Within optB88-vdW//rev-vdW-DF2, the reaction MoH2Cp2* → MoH2(Cp)* + (Cp)* on Mo(321) precovered with 1.8 (Cp) per nm² (1.67 nm² of surface per periodic cell) (remark: the same calculation in rev-vdW-DF2 missed its lab check on clean surfaces' barriers; the barrier may be far too high, as the path may not begin at the reactant's lowest pose) is found to have a coverage-induced shift of the transition-state energy from its clean-surface value, both relative to the gas phase of 1.65 eV. Within RPBE//rev-vdW-DF2, the reaction HCOOH* → HCOO* + H* on Ru(0001) precovered with 1.3 cod per nm² (1.59 nm² cell, cod: 1,5-cyclooctadiene) (remark: the clean surface's cell may differ in width) is found to have a coverage-induced shift of the transition-state energy from its clean-surface value, both relative to the gas phase of 0.02 eV. HCOOH(ads) → HCOO(ads) + H(ads) on acetylacetonate-covered Rh(111) (1.9 ligands/nm²) (1.57 nm² cell, acac: acetylacetonate) was studied in rev-vdW-DF2 (remark: this method missed its lab check on clean surfaces' barriers; the clean surface's value is doubtful; the clean surface's cell may differ in width), where its coverage-induced shift of the transition-state energy from its clean-surface value, both relative to the gas phase equals -0.19 eV.